Computed values

## monoclinic HfO2 in P21/c, Ba on Hf's site next to interstitial H, charge 0, spin 1/2, about C1 symmetry, nucleus: O with 3 Hf at 2.00 to 2.88 Å, 1 O at 2.04 Å and 1 Ba at 2.44 Å, 2.04 Å from the atom with the most spin
HSE06 results
remark: this charge is never the stable one
local p-channel spin population (PAW-sphere projection): 0.374 electrons